## LaAuAl in #62
r2SCAN results
shear modulus: 23 GPa
modulus of elasticity in tension: 61 GPa

## Mg₂Ga₂SeS₄ in #164
Boltzmann equation in r2SCAN+rVV10 results
r2SCAN BTE coherent share of κ_lat at room temperature: 1.77 %
mode-averaged phonon linewidth normalized by frequency at room temperature in r2SCAN with van der Waals corrections: 1.5 %

## Ti₂AlB₂ in #187, spin-orbit: if heavy
isotropic Eliashberg theory in r2SCAN results
Tc (isotropic Migdal–Eliashberg): 0.0 K

## kesterite-type Ag₂ZnGeS₄, bands: hse06, direction: fastest, kelvin: 300, field: 100, length: 50, height: 0.28
ensemble Monte Carlo (on r2SCAN's valleys corrected by HSE06, with an input set by hand) results
remark: with an input chosen by hand
peak electron drift velocity: 1.29 10⁷ cm/s
electric field to reach 90% of the maximum electron drift velocity: 28 kV/cm
electron peak-velocity field: 40 kV/cm
electron drift velocity reduction from E_peak to 2E_peak: 28 %
electron drift velocity vd at E = 100 kV/cm: 0.78 10⁷ cm/s
mean electron energy ⟨E⟩ (F = 100 kV/cm): 0.269 eV